First-principles data

## Si3GeSn2 (P3m1), Pb substituting for Si (site 5 of 6), 1 in 18
PBEsol results
energy of substitution: 0.9 eV

## ScSbTe (I4/mmm), Se substituting for Te, 1 in 10
PBEsol results
energy of substitution: -0.4 eV

## barium scandium silver oxide (Ba2ScAgO4) (P4/mmm), Cd_Sc, 1/4 substitution
r2SCAN results
energy of substitution: 8.2 eV

## RuO2 (P42/mnm), Rh substituting for Ru, 1 in 8
optB88-vdW results
remark: doubtful: it includes the strain energy of another functional's geometry
energy of substitution: 0.5 eV